1. Sc$_4$Bi$_3$Te (space group Cmmm, #65): r²SCAN+rVV10 states at Fermi level with spin-orbit coupling 0.34 per eV per atom
2. Ra$_5$Al$_5$Pb (space group P$\bar{6}$m2, #187): DFT (r2SCAN) interband ε2 (0.5 eV) 14, interband ε2 (0.75 eV) 20, interband ε2 (1 eV) 18, interband ε2 (1.25 eV) 22, interband ε2 (1.5 eV) 28, interband ε2 (2 eV) 23
3. Na$_3$Br$_2$Cl (space group Immm, #71): r²SCAN+rVV10 electrons per atom (filled shells, Br 4p) 5.7, band centre from the valence band top (filled shells, Br 4p) -0.86 eV, electrons per atom (filled shells, Cl 3p) 5.8, band centre from the valence band top (filled shells, Cl 3p) -1.38 eV
4. Zr$_3$CS$_3$ (space group P2$_1$/m, #11): DFT (r2SCAN) colour CIELAB (L*) 66, colour CIELAB (a*) 2, colour CIELAB (b*) 1, colour CIELAB (C*) 2
5. Sr4SbPBr2 (space group #10): r²SCAN+rVV10 hole mass (along b) 0.34 m_e, hole mass (at 9° from [101]) 4.3 m_e, hole mass (at 7° from [10−1]) 19 m_e
6. Y2Rh5InB2 (space group P4/mbm): DFT (r2SCAN) interband ε2 (3 eV) 13, interband ε2 (5 eV) 12
7. C$_9$H$_{16}$O$_3$ (space group P2$_1$, #4): r²SCAN+rVV10 mean Bader charge (C) 0.29 e, mean Bader charge (H) 0.06 e, mean Bader charge (O) -1.19 e
8. La$_5$AuIn$_4$ (space group P4/mmm, #123): DFT (r2SCAN) hydrostatic bulk modulus 51.2 GPa